Simulation summary

When Y₃PS₂ in P3̄m1, no. 164 is calculated with LDA, the density of states within about 0.4 eV of the Fermi energy is 0.371 states/eV per atom.
We ran optB88-vdW on a Ru_{Ta} center in L12 Rh₃Ta (1 out of 8) and found that its density of states within about 0.4 eV of the Fermi energy is 0.746 states/eV per atom.
When a neutral W-on-Nb antisite (site 4 of 6) in Nb14WRh in Cmmm (32-atom cell) is calculated with HSE06, the density of states within about 0.4 eV of the Fermi energy is 0.865 states/eV per atom.
We ran r2SCAN+rVV10 on a Ga_{Sn} center in ordered Sn₀.₂₅Si₀.₇₅ in C2/m, no. 12 (25% Ga-doped) and found that its density of states within about 0.4 eV of the Fermi energy is 0.090 states/eV per atom.
We ran r²SCAN on a neutral V_{Si} center (site 6 of 7) in WTi₃GeSi₇ in P2, no. 3 (36-atom simulation cell) and found that its density of states within about 0.4 eV of the Fermi energy is 0.366 states/eV per atom.
We ran rMS-RPBEl on a Sb_{Ta} center in MoTaN in P4/nmm, no. 129 (1 out of 8) and found that its density of states within about 0.4 eV of the Fermi energy is 0.283 states/eV per atom.
We ran GGA-PBEsol on a neutral V_{Ni} center (site 2 of 2) in Ni₆PtCo in P6̄m2, no. 187 (24-atom simulation cell) and found that its density of states within about 0.4 eV of the Fermi energy is 1.480 states/eV per atom, its spin polarization around the Fermi energy is -65.44 %, its total spin moment ms of the cell is 17.71 μ_B and its maximum local spin moment is 1.918 μ_B.
When a Hf_{Ta} center (next to 4 Ir and 4 Mo) in IrMo₃Ta₄ in Pmmm, no. 47 (6.25% Hf-doped) is calculated with r²SCAN, the density of states within about 0.4 eV of the Fermi energy is 0.521 states/eV per atom.